According to B3LYP-D4/C-PCM, the second intermediate in the aqueous cleavage of the Si-O bond of Si(OH)2(O⁻)-OSiH3 (a cluster model of SiO2 in an alkali) by water (helped by H3PO4) (3 further explicit waters, etchant at 1 mol/L, associative path; at this point: adduct) has an internuclear distance of the scissile Si–O bond to the leaving group of 1.799 Å.
At the B2GP-PLYP-D3(BJ)//ωB97X-D3(BJ) level, the gas-phase electron-impact dissociative ionization SeI4 + e⁻ → I⁺ + SeI3 + 2e⁻ (remark: not checked against measurements) shows a 0 K thermochemical limit for the reaction of 10.97 eV.
At the RPBE//r2SCAN+rVV10 level, the reaction 1/2 Cl2(g) → Cl(surface) on initially bare Ir(111), after adsorbing 7.9 Cl per nm² (0.76 nm² cell) (remark: r2SCAN+rVV10 missed its lab check) shows a ΔEr averaged over coverage from 0 to this value of -1.07 eV and an average ΔE of reaction over the coverage range from 5.2 per nm² to the present coverage of -0.93 eV.
At the r2SCAN+rVV10 + transition-state theory with a kT/h prefactor level, regular Zn-O bonding site near the all-amorphous interface of HfO2 on InGaZn4O7 (1.9 Å into the amorphous InGaZn4O7 from interface 2, total charge 0, reaction: Zn-O + H2 → Zn-H + H-O) (remark: one path at one site in one model; may include a change elsewhere in the stack; not checked against measurements) shows a log10 kf (kf in s⁻¹, ZPE-corrected) at 125 °C of 3.8 and a log10 kf (kf in s⁻¹, ZPE-corrected) at 400 °C of 7.7.
According to r2SCAN+rVV10//rev-vdW-DF2, cyclo[C(CH2)CHCHCHCHCH] adsorbed on Mo(110) precovered with 9.1 O per nm² (1.75 nm² cell) (remark: the same calculation in rev-vdW-DF2 missed its lab check on clean surfaces; the clean surface's cell may differ in width) has a change in adsorption energy relative to the clean surface (positive = weaker binding) of 1.53 eV.
At the transition-state theory on HSE06-D3(BJ)//r2SCAN+rVV10 level, bis(cyclopentadienyl)dimethylhafnium adsorbed on a full inhibitor layer of acetylacetone (enol) (bound by Hacac + OH* → C5H7O2* + H2O; 3.3 per nm²) on amorphous HfO2 with 6.7 OH per nm² (1.19 nm² cell) (remark: not checked against measurements; one patch of a glass that a learned potential made; with estimated vibrations) shows an Arrhenius activation energy of molecular desorption at 250 °C of 0.58 eV, a base-10 logarithm of the rate constant for desorption of the intact molecule in s⁻¹ at 150 °C of 10.9, a base-10 logarithm of the rate constant for desorption of the intact molecule in s⁻¹ at 250 °C of 12.2 and a base-10 logarithm of the rate constant for desorption of the intact molecule in s⁻¹ at 350 °C of 13.1.
According to RPBE, silicon dangling bond with two Si neighbors and one O neighbor, near the interface between Si(001) and SiO2 (1.2 Å into the Si from interface 1, total charge 0, reaction: Si• + NH3 → Si-NH2 + H) (remark: one path at one site in one model; the released atom ends up bonded, not free; an end point may not be fully relaxed; more than one step, with one saddle converged; not checked against measurements) has an apparent reaction barrier measured from the isolated neutral dangling bond and gaseous NH3 of 0.99 eV.
According to LAK ΔSCF on r2SCAN geometries, a Ga atom (neighbours O at 1.82, 1.83, 1.84 and 1.93 Å; nearest metal Ga at 3.09 Å) in amorphous In-Ga-Zn oxide (In:Ga:Zn = 1:3:2) (defect-free, quenched sample 5) (remark: not checked against measurements; a learned potential made the glass) has a XPS chemical shift ΔEb of the Ga 2p level relative to its mean in the defect-free film of -0.11 eV.
According to PBEsol on HSE06+D3(BJ) geometries, the model's 2 Hf atoms bonded to five O in the amorphous HfO2 in a stack of single-layer MoS2 with an amorphous HfO2 overlayer (remark: atoms' shifts narrowly missed their lab check; one small model of the interface; the frozen core made Hf's shifts 21% too large in test molecules) has a mean Hf 4f chemical shift (initial state) from the average binding energy in the bulk-like region of the amorphous HfO2 of -0.28 eV, a lowest initial-state Hf 4f BE shift with respect to the average line position inside the a-HfO2 of -0.37 eV and a highest initial-state contribution to the hafnium 4f binding-energy shift relative to the mean line inside the a-HfO2 of -0.18 eV.
According to one-shot HSE06 on r2SCAN+rVV10 orbitals and geometries, a free-standing (101) film of 6 cation layers cut from tetragonal (P42/nmc) ZrO2 (indexed on a 3.6 × 3.6 × 5.2 Å cell, bare, doped with 1 Ti for Zr per 45 Å² cell, dopants in the outermost cation layer) (remark: not checked against measurements; the k-mesh can miss a band edge) has an IP (surface near the dopants) of 7.78 eV, an ionization potential on the side away from the dopants of 7.89 eV, an electron affinity Eea of the film face nearer the dopant atoms of 2.59 eV, a depth of the conduction band minimum below the vacuum level of the far face of 2.70 eV and a computed bandgap energy (counting any surface states) of 5.20 eV.
According to optB88-vdW//rev-vdW-DF2, CH2CHN(CH2)CH2* → CH2CHNCH2* + CH2* on Si-terminated NiSi2(111) (remark: the same calculation in rev-vdW-DF2 missed its lab check) has a transition-state energy relative to the adsorbed reactant of 1.36 eV.
At the B3LYP-D4/C-PCM level, the first transition state in the aqueous cleavage of the Si-O bond of Si(NH2)3-OSiH3 (a cluster model of silicon oxynitride) by HF with H3O⁺ (3 further explicit waters, etchant at 1 mol/L, its parts already together, associative path; at this point: Si-F forms and 2 H transfers) shows an internuclear distance of the scissile Si–O bond to the leaving group of 1.629 Å, an imaginary frequency (absolute value) of 152 cm⁻¹, an internuclear distance of the nascent Si–F bond of 2.357 Å and an attack angle relative to the bond to the leaving group of 83 deg.
According to transition-state theory on HSE06-D3(BJ)//r2SCAN+rVV10, the reaction O-H* + MoCl5 → O-MoCl4* + HCl at a full inhibitor layer of butanethiol (bound by BuSH + OH* → C4H9S* + H2O; 3.1 per nm²), less one molecule per cell, on amorphous Ta2O5 with 4.7 OH/nm² (A = 1.27 nm², P = 10 Pa) (remark: not checked against measurements; from a constrained structure, not a true saddle; one patch of a glass that a learned potential made; the products lie above the transition state; the slab has a lower form; with estimated vibrations) has a log10 of the net rate per site in s⁻¹ at 250 °C, ignoring competing reactions of 4.1, a log10 of the net rate per site in s⁻¹ at 400 °C, ignoring competing reactions of 4.1 and a log10 of the net rate per site in s⁻¹ at 550 °C, ignoring competing reactions of 4.0.
At the B2GP-PLYP-D3(BJ)//ωB97X-D3(BJ) level, the Cl⁻ + InCl(AsH3)⁺ ion-pair channel of gas-phase InCl2(AsH3) under electron impact (remark: not checked against measurements) shows a 0 K thermochemical limit for the reaction of 6.82 eV.
According to rev-vdW-DF2, an ordered monolayer of the thiol C11H24S (R-SH → RS* + ½ H2, R = undecyl) on bare W(110) (3.54 molecules per nm², 1 per cell) has a no. of gauche bonds in tails of 0 per cell, a mean number of surface anchoring bonds of 3 per molecule and an average S–W bond length (molecule–surface) of 2.49 Å.
At the ωB97X-D3(BJ) level, gaseous Be(OH)2⁺ (doublet, cation of: dihydroxoberyllium) shows a min. Be-O distance (centre to ligand) of 1.357 Å, a maximum Be–O distance (central atom to ligand) of 1.581 Å and an O-Be-O bond angle of 176 deg.
At the r2SCAN+rVV10//rev-vdW-DF2 level, NH2 adlayer on Si-terminated NbSi2(10-12) (cell cross-section 1.53 nm^2) (remark: not checked against measurements) shows a mean formation energy per adsorbate at 0.7 per nm², against NH3(g) and H2(g) of -1.39 eV, a mean formation energy per adsorbate at 2.0 per nm², against NH3(g) and H2(g) of -1.34 eV, a mean formation energy per adsorbate at 3.9 per nm², against NH3(g) and H2(g) of -1.16 eV and a mean formation energy per adsorbate at 5.9 per nm², against NH3(g) and H2(g) of -0.96 eV.
According to rev-vdW-DF2, CH3C(CH2)CH3 on the (111) surface of copper has a zero-point energy change on adsorption (ΔZPE) of 0.01 eV, an adsorbate net charge from Bader charge analysis of 0.03 e, a work function change upon adsorption at one adsorbate per 0.9 nm² of -0.84 eV and a largest harmonic frequency of the adsorbed species of 3102 cm⁻¹.
At the optB88-vdW//rev-vdW-DF2 level, the reaction CuCl* + H* → Cu* + HCl* on Al-terminated θ-CuAl2(001) (remark: the same calculation in rev-vdW-DF2 missed its lab check; a lower minimum lies just before the saddle) shows an activation barrier with respect to the separately adsorbed reactants of 1.70 eV.
At the r2SCAN on HSE06 geometries level, a defect pair of an O dopant on a N site and a N vacancy in beta-Si3N4 (charge -1, spin 1/2, on the N site with 3 Si at a mean 1.73 Å and the N site with 3 Si at a mean 1.74 Å, about Cs symmetry, nucleus: Si with 2 N at 1.90 to 1.91 Å and 2 Si at 2.33 Å, with the most spin) shows an atomic spin population (Voronoi partitioning) of 0.611 electrons.
According to PBEsol on r2SCAN geometries, substitutional Sn on the Ga site at the (0001) extrinsic stacking fault in GaN (gallium nitride) (#186) (net charge +1 e) (remark: not checked against measurements) has a dopant segregation energy at the site closest to the fault plane, taken from the side of the polar fault with the lower dopant energy, negative values meaning segregation is favored of 0.117 eV and a dopant segregation energy at the most favorable site near the fault, taken from the side of the polar fault with the lower dopant energy, negative values meaning segregation is favored of 0.024 eV.
At the r2SCAN level, an O atom (bonded to 2 In and 1 Ga; 3.96 Å from the defect) at interstitial H (charge +1; as a hydroxyl; nearest metals In at 2.6 Å, Ga at 2.8 Å, In at 2.8 Å, Ga at 3.0 Å and Ga at 3.0 Å) in amorphous ternary oxide containing indium and gallium in a mole ratio of 1 to 1 (remark: not checked against measurements; a learned potential made the glass; without the cell's charged background, about 0.2 eV higher per unit of positive charge; with the core hole its sign may differ) shows an initial-state O 1s binding energy relative to the average for oxygen in the defect-free film of -0.12 eV and a change in the atom's initial-state O 1s binding energy on introducing the defect of 0.06 eV.
At the a mean-field microkinetic model on optB88-vdW//rev-vdW-DF2 (worse than guessing on published processes) level, thermal Rh ALD on Rh(211) (Rh(acac)3 + NH3) (doses: 10 Pa for 2 s then 100 Pa for 10 s, with 5 s purges, acac: acetylacetonate) (remark: this model missed its lab check; every site acts as a step edge in the model; the model has no sink for the precursor's carbon, so any that stays limits growth; saturation is unsure, as dense layers rebuild the surface; self-limited growth, with solid C favoured) shows a net number of Rh atoms deposited per unit area per cycle at 300 °C of 0.57 atoms/nm².
According to RPBE ΔSCF on r2SCAN+rVV10 geometries, a C atom (bonded to 2 O and C, and to Si of the surface) of intact adsorbed EtCOOH on pristine NiSi(010) in the Pnma setting with b as the smallest lattice parameter (adsorbate coverage of 0.89 per nm²) (remark: its lab check passed, but had no case like this; the thin slab distorts; the surface is metastable, as it has a lower form; at best metastable, as a reacted form is lower; a bond of the surface opens) has a C 1s binding energy (referenced to the Fermi level, calibrated to one measured line) of 286.64 eV.